According to r2SCAN ΔSCF on r2SCAN+rVV10 geometries, an N atom (bonded to H and 2 C, and to Hf of the surface; donating an H bond to O) of intact adsorbed HNEt2 on hydroxylated m-HfO₂(1̄11) slab with 2.3 singly coordinated and 2.3 bridge-bonded OH groups per nm² of surface (θ = 0.76 nm⁻²) (remark: not checked against measurements) has a core-level N 1s binding-energy shift (relative to N bonded to H and 2 C in gaseous HNEt2) of -0.14 eV, an initial-state part of the N 1s shift (relative to N bonded to H and 2 C in gaseous HNEt2) of 1.49 eV and a final-state (screening) part of the N 1s shift (relative to N bonded to H and 2 C in gaseous HNEt2) of -1.63 eV.